[LAK on r2SCAN geometries] germanium (space group Fd-3m) substitutionally doped with indium to 8.1×10²⁰ atoms/cm³ (1.85 atomic percent), periodic array of neutral dopants, at the undoped r2SCAN lattice, no spin-orbit coupling, conduction band edge taken at L (remark: not checked against measurements): computed undoped host band gap = 0.754 eV
[HSE06 on r2SCAN geometries] β-Ga2O3 (C2/m) with Nb on 8.33% of the Ga sites (3.2×10²¹ cm⁻³), periodic array of neutral dopants, site beside 6 O, at the undoped r2SCAN lattice, site symmetry m, no spin-orbit coupling (remark: not checked against measurements): computed undoped host band gap = 4.151 eV
[HSE06 on r2SCAN geometries] hexagonal GaN (P63mc) with Ge substituting for 2.78% of the N atoms (1.2×10²¹ cm⁻³), periodic array of neutral dopants, at the undoped r2SCAN lattice, no spin-orbit coupling (remark: not checked against measurements): computed undoped host band gap = 3.199 eV, computed ΔEg on doping (host-like band edges) = 0.218 eV
[HSE06 on r2SCAN geometries] germanium (space group Fd-3m) substitutionally doped with arsenic to 3.4×10²⁰ atoms/cm³ (0.781 atomic percent), periodic array of neutral dopants, at the undoped r2SCAN lattice, no spin-orbit coupling, conduction band edge taken at L (remark: not checked against measurements; the band edge that is followed isn't the host's outermost in this method): computed undoped host band gap = 0.736 eV
[HSE06 on r2SCAN geometries] N-substituted Si₃Ge (P-4m2, 12.5% of the Ge sublattice, dopant concentration 1.5×10²¹ cm⁻³), ordered alloy, periodic array of neutral dopants, at the undoped r2SCAN lattice, site symmetry m, no spin-orbit coupling (remark: not checked against measurements): computed undoped host band gap = 0.905 eV
[r2SCAN] silicon (space group Fd-3m) substitutionally doped with nitrogen to 3.9×10²⁰ atoms/cm³ (0.781 atomic percent), periodic array of neutral dopants, at the undoped r2SCAN lattice, site symmetry 3m, no spin-orbit coupling (remark: not checked against measurements): computed undoped host band gap = 0.779 eV
[HSE06 on r2SCAN geometries] gallium-doped 4H-SiC (P6_3mc) containing 1.0×10²¹ cm⁻³ of substitutional Ga_Si (2.08% of that sublattice), periodic array of neutral dopants, site beside 4 C (hexagonal), at the undoped r2SCAN lattice, site symmetry 3m, no spin-orbit coupling (remark: not checked against measurements): computed undoped host band gap = 3.136 eV
[HSE06 on r2SCAN geometries] boron-doped 4H-SiC (P6_3mc) containing 1.0×10²¹ cm⁻³ of substitutional B_Si (2.08% of that sublattice), periodic array of neutral dopants, site beside 4 C (hexagonal), at the undoped r2SCAN lattice, site symmetry 3m, no spin-orbit coupling (remark: not checked against measurements): computed undoped host band gap = 3.136 eV
[HSE06 on r2SCAN geometries] 3C-SiC (F-43m) containing 1.8×10²¹ cm⁻³ of substitutional Te_C (3.7% of the C sublattice), periodic array of neutral dopants, at the undoped r2SCAN lattice, no spin-orbit coupling (remark: not checked against measurements): computed undoped host band gap = 2.224 eV
[TASK on r2SCAN geometries] 3C-SiC (F-43m) containing 1.8×10²¹ cm⁻³ of substitutional B_Si (3.7% of the Si sublattice), periodic array of neutral dopants, at the undoped r2SCAN lattice, no spin-orbit coupling (remark: not checked against measurements): computed undoped host band gap = 1.990 eV
[HSE06 on r2SCAN geometries] InGaZnO₄ (R3m) containing 1.4×10²¹ cm⁻³ of Nb_In defects (11.1% of In sites), crystal with Ga and Zn in separate layers, periodic array of neutral dopants, at the undoped r2SCAN lattice, site symmetry m, no spin-orbit coupling (remark: not checked against measurements): computed undoped host band gap = 2.995 eV
[LAK on r2SCAN geometries] Zn-doped InAs (F-43m, 2.8×10²⁰ cm⁻³, 1.56% of In sites substituted), periodic array of neutral dopants, at the undoped r2SCAN+rVV10 lattice, no spin-orbit coupling (remark: not checked against measurements): computed undoped host band gap = 0.594 eV
[TASK on r2SCAN geometries] heavily doped β-Ga₂O₃ (C2/m) in which Al occupies 1.67% of the Ga positions (N_Al = 6.3×10²⁰ cm⁻³), periodic array of neutral dopants, site beside 6 O, at the undoped r2SCAN lattice, site symmetry m, no spin-orbit coupling (remark: not checked against measurements): computed undoped host band gap = 4.060 eV
[LAK on r2SCAN geometries] boron-doped 4H-SiC (P6_3mc) containing 1.0×10²¹ cm⁻³ of substitutional B_C (2.08% of that sublattice), periodic array of neutral dopants, site beside 4 Si (quasi-cubic), at the undoped r2SCAN lattice, site symmetry 3m, no spin-orbit coupling (remark: not checked against measurements): computed undoped host band gap = 3.008 eV
[HSE06 on r2SCAN geometries] nitrogen-doped 4H-SiC (P6_3mc) containing 1.0×10²¹ cm⁻³ of substitutional N_C (2.08% of that sublattice), periodic array of neutral dopants, site beside 4 Si (quasi-cubic), at the undoped r2SCAN lattice, site symmetry 3m, no spin-orbit coupling (remark: not checked against measurements): computed undoped host band gap = 3.136 eV
[LAK on r2SCAN geometries] Sb-doped Si₃Ge (P-4m2, 0.694% of Si sites substituted, 2.5×10²⁰ cm⁻³), ordered alloy, periodic array of neutral dopants, site beside 2 Si and 2 Ge, at the undoped r2SCAN lattice, site symmetry mm2, no spin-orbit coupling (remark: not checked against measurements): computed undoped host band gap = 0.929 eV
[r2SCAN] hexagonal ZnO (P63mc) with I substituting for 2.78% of the O atoms (1.2×10²¹ cm⁻³), periodic array of neutral dopants, at the undoped r2SCAN lattice, no spin-orbit coupling (remark: not checked against measurements): computed undoped host band gap = 1.232 eV
[HSE06 on r2SCAN geometries] Ge (Fd-3m) with Al on 3.12% of the Ge sites (1.4×10²¹ cm⁻³), periodic array of neutral dopants, at the undoped r2SCAN lattice, no spin-orbit coupling, conduction band edge taken at L (remark: not checked against measurements; the band edge that is followed isn't the host's outermost in this method): computed undoped host band gap = 0.733 eV
[LAK on r2SCAN geometries] 3C-SiC:In (F-43m, 1.56% of Si sites, [In] = 7.6×10²⁰ cm⁻³), periodic array of neutral dopants, at the undoped r2SCAN lattice, no spin-orbit coupling (remark: not checked against measurements): computed undoped host band gap = 2.134 eV
[LAK on r2SCAN geometries] nitrogen-doped 4H-SiC (P6_3mc) containing 3.0×10²¹ cm⁻³ of substitutional N_C (6.25% of that sublattice), periodic array of neutral dopants, site beside 4 Si (quasi-cubic), at the undoped r2SCAN lattice, site symmetry 3m, no spin-orbit coupling (remark: not checked against measurements): computed undoped host band gap = 3.008 eV
[TASK on r2SCAN geometries] SiGe (F-43m) with Sn on 3.12% of the Ge sites (7.3×10²⁰ cm⁻³), ordered alloy, periodic array of neutral dopants, at the undoped r2SCAN lattice, no spin-orbit coupling (remark: not checked against measurements): computed undoped host band gap = 1.105 eV, computed energy gap between the highest occupied and lowest unoccupied bands of the doped cell on the k-point mesh = 1.077 eV
[TASK on r2SCAN geometries] 3C-SiC (F-43m) containing 1.8×10²¹ cm⁻³ of substitutional As_C (3.7% of the C sublattice), periodic array of neutral dopants, at the undoped r2SCAN lattice, no spin-orbit coupling (remark: not checked against measurements): computed undoped host band gap = 1.990 eV
[TASK on r2SCAN geometries] cubic In₂O₃ (space group Ia-3) in which Lu replaces 3.12% of the In atoms (9.5×10²⁰ cm⁻³), periodic array of neutral dopants, site beside 6 O, at the undoped r2SCAN lattice, site symmetry 2, no spin-orbit coupling (remark: not checked against measurements): computed undoped host band gap = 2.672 eV
[r2SCAN on r2SCAN+rVV10 geometries] 2H-WSe₂ (P63/mmc) with a substitutional As_Se density of 6.7×10²⁰ cm⁻³ (2.08% of the Se sublattice), bulk layered crystal, periodic array of neutral dopants, at the undoped r2SCAN+rVV10 lattice, no spin-orbit coupling (remark: not checked against measurements): computed undoped host band gap = 1.136 eV